formula  symmetry  case  functional  remark  surface energy σ [J/m2]
Ca2Pt2Pd2P3(100) slab  I-4m2  8.2 Å thick film  r²SCAN  doubtful: it includes the strain energy of another functional's geometry  1.3
VNiGe(100) slab  P21/m  10.9 Å thick film  r2SCAN+rVV10  -  2.0
Ti4CuGa5(110) slab  P4/m  4.4 Å thick film  r2SCAN+SOC  doubtful: it includes the strain energy of another functional's geometry  2.1
BaAuSn(11-20) slab  P-6m2  9.8 Å thick film  r²SCAN  -  0.7
SrPd2GaSi(100) slab  P4/nmm  6.4 Å thick film  GGA-PBEsol  -  1.0
TiIr3(10-10) slab  P63/mmc  9.5 Å thick film  HISS  doubtful: it includes the strain energy of another functional's geometry  3.1
MnPd10(001) slab  C2/m  5.9 Å thick film  GGA-PBEsol  -  2.0
TaAlSi(0001) slab  P3212  11.2 Å thick film  PET-OMAD-S (machine-learned potential)  -  2.2
InSbSe3(100) slab  Pnma  10.1 Å thick film  r²SCAN  doubtful: it includes the strain energy of another functional's geometry  0.3
Ba2SrAg  Pnma  (100) surface, 12.7 Å film  GGA-PBEsol  -  0.5
GeSiC  I-4m2  (100) surface, 10.0 Å film  PET-OMat-S (machine-learned potential)  -  1.1
Pt2Pd4In(001) slab  C2/m  12.5 Å thick film  GGA-PBEsol  -  2.4